Simulation summary

formula; symmetry; system; functional; remark; lowest optical phonon at the zone centre (negative if imaginary) [cm⁻¹]
AgHSe; Aem2, no. 39; +1% equibiaxial strain in (100); r2SCAN+D3(BJ); -; 48.15
Zn3Mg2O5; I-4m2, no. 119; -; DFT (PBEsol); doubtful: two programs disagree under PBEsol; 75.68
Ag2Ga2S3Te; C2; -3% biaxial strain in the (001) plane; r2SCAN meta-GGA; -; 12.52
Li4ZrS4; I-42m; -; HSE12s; -; 120.5
Ag2MgSiTe4; I-42m, no. 121; -1% equibiaxial strain in (100); MACE-MPA-0 (machine-learned potential); -; 35.68
SnPb5S4Se2; P-3m1, no. 164; -1.2% equibiaxial strain in (11-20); DFT (PBEsol); -; 22.02
Au2ScCdSi2; P-6m2, no. 187; -; HSE06 hybrid DFT; -; 78.47
CsNS3; R3m, no. 160; -; r2SCAN meta-GGA; -; 58.04
KGeP; P63mc, no. 186; -; DFT (PBEsol); -; 53.82
Ni2FeS4; C2/m, no. 12; -; r2SCAN meta-GGA; doubtful; 94.03
magnesium boron nitride (Mg3BN3); P4/mmm, no. 123; +3% equibiaxial strain in (001); PET-OMat-S (machine-learned potential); -; 151.1
Sn2Pb3CdSe6; Pm, no. 6; at 3 GPa; PET-OMat-S (machine-learned potential); -; 24.79